Calculated properties

Within r2SCAN with semicore states, an O atom (bonded to 3 In and 1 Ga at 1.90 to 2.32 Å) in a-InGaZnO4 (low density, 5.53 g/cc) (undefected host, quenched structure no. 1) (remark: such values missed their lab check; a learned potential made the glass) is found to have a nuclear quadrupole coupling constant C_Q of ¹⁷O of -2.88 MHz. Pentanenitrile adsorbed on amorphous SiO2 surface bearing 4.1 OH groups per nm² (A = 1.45 nm² per cell) was studied in r2SCAN+rVV10 (remark: one patch of a glass that a learned potential made; the slab has a lower form), where its adsorption-induced dipole moment per cell, positive if its positive end points away from the surface equals -0.11 e Å, its zero-point energy correction to the adsorption energy equals 0.06 eV and its entropy change upon adsorption within the harmonic approximation, T = 250 °C, p = 1 bar equals -192 J/(mol K).